Calculated properties

formula & space group & method & result \\
\hline
LaMg7Ag5 & Imm2 & r2SCAN & electric field gradient Vzz at La 3.83 ×10²¹ V/m²; quadrupole asymmetry parameter for lanthanum 0.38; La quadrupolar coupling magnitude 19.1 MHz; maximum lanthanum nuclear quadrupole resonance (NQR) frequency 4.02 MHz \\
monoclinic Pd5Bi2Sb2 & C2/m & r2SCAN & real dielectric function ε1(633 nm) -8.0; imaginary part of the relative permittivity at 633 nm 22 \\
tetragonal LaMn2GeP & I4mm & r2SCAN & resistivity × MFP, worst axis 42.6 ×10⁻¹⁶ Ω m² \\
orthorhombic WRhIr2 & Ama2 & r2SCAN & first-neighbor distance r(Ir–Ir) 2.69 angstrom; dNN(W–Ir) 2.70 angstrom; dNN(W–Rh) 2.70 angstrom \\
orthorhombic LaYbS3 & Pnma & HSE06 & magnitude of the largest Yb magnetic moment within atomic spheres 0.97 Bohr magnetons \\
tetragonal NdPt2Si2 & P4/nmm & r2SCAN & ε″ (interband, 0.5 eV) 45; ε″ (interband, 0.75 eV) 30; ε″ (interband, 1 eV) 25; ε″ (interband, 1.25 eV) 23; ε″ (interband, 1.5 eV) 16; ε″ (interband, 2 eV) 10 \\
tetragonal La2Pd4AuP3 & P-4m2 & r2SCAN & ΔEf -0.94 eV atom⁻¹ \\
hexagonal Zr3NiPt2Zn3 & P-62m & r2SCAN & intensity reflection coefficient at 450 nm 54 %; intensity reflection coefficient at 550 nm 59 %; intensity reflection coefficient at 633 nm 60 %; intensity reflection coefficient at 650 nm 60 % \\
V5CAs3 & P63/mcm & r2SCAN & maximum spin moment within an atomic sphere 0.93 Bohr magnetons; energy difference E_non-AM − EAM between the most stable non-altermagnetic and altermagnetic orders -9.6 meV per magnetic atom \\
tetragonal Ti5Co4Ag & P4/mmm & r2SCAN + SOC & μ₀M_spin 0.39 T \\
monoclinic UO2(H2AsO4)2·H2O & C2/c & r2SCAN+rVV10 & U 6d electron count per atom (filled states) 1.7; U 6d-band center vs. VBM (occupied states) -2.97 eV; U 5f electron count per atom (filled states) 2.6; U 5f-band center vs. VBM (occupied states) -1.39 eV; H 1s electron count per atom (filled states) 0.3; H 1s-band center vs. VBM (occupied states) -6.47 eV \\
triclinic (N2H5)2(C2N8) & P-1 & r2SCAN+rVV10 & hole mass 2° off the a-axis 1.1 m₀; hole effective mass at 10° from the normal to the ab plane 9.6 m₀; hole effective mass at 9° from the normal to the ac plane 12 m₀ \\
triclinic C10H28Cl4P4Si & P-1 & r2SCAN+rVV10 & Pugh's ratio B/G 2.46; longitudinal acoustic velocity 3.46 km s⁻¹; shear sound velocity 1.78 km s⁻¹; mean acoustic wave velocity 1.99 km s⁻¹; Debye temperature 268 K; minimum lattice thermal conductivity 0.80 W m⁻¹ K⁻¹ \\
rhombohedral Ba2Mg3Al & R-3m & r2SCAN & Ba 5p electron count per atom (filled states) 6.0; barycentre of the filled part of the Ba 5p band referenced to the Fermi energy -13.98 eV; Al 3p electron count per atom (filled states) 3.3; barycentre of the filled part of the Al 3p band referenced to the Fermi energy -1.41 eV \\
orthorhombic KLiY2Se4 & Cmcm & HSE06 & computed bandgap 2.31 eV \\
monoclinic Y4ZnSeS2 & P2/m & r2SCAN & mean atomic volume 22.8 Å³/atom \\
K2AgMnCl5 & Cmc21 & r2SCAN+U+rVV10 & ΔEf -1.67 eV atom⁻¹ \\
Ca6PtTe2 & P-62m & r2SCAN+rVV10 & avg. Bader vol. (Ca) 17.1 Å3; avg. Bader vol. (Pt) 60.6 Å3; avg. Bader vol. (Te) 51.8 Å3 \\
monoclinic Li2NiO3 & C2/m & r2SCAN+U & electric field gradient Vzz at Ni 0.25 ×10²¹ V/m²; quadrupole asymmetry parameter for nickel 0.45; Ni quadrupolar coupling magnitude 0.970 MHz; maximum nickel nuclear quadrupole resonance (NQR) frequency 0.501 MHz \\
orthorhombic La3P & Pnma & r2SCAN+rVV10 & intensity reflection coefficient at 450 nm 47 %; intensity reflection coefficient at 550 nm 60 %; intensity reflection coefficient at 633 nm 64 %; intensity reflection coefficient at 650 nm 63 % \\
Y3Ru2Si3 & Cmcm & r2SCAN & avg. Bader vol. (Y) 15.7 Å3; avg. Bader vol. (Ru) 22.5 Å3; avg. Bader vol. (Si) 20.7 Å3 \\
La3Au4Zn2 & C2/m & r2SCAN & total DOS at the Fermi energy calculated with SOC 0.68 per eV per atom \\
rhombohedral Zn2FeRh3O8 & R-3m & r2SCAN+U & mean local plus induced spin moment per Fe atom 5 Bohr magnetons \\
LiMnAs & P4/nmm & r2SCAN & ΔEf -0.71 eV atom⁻¹ \\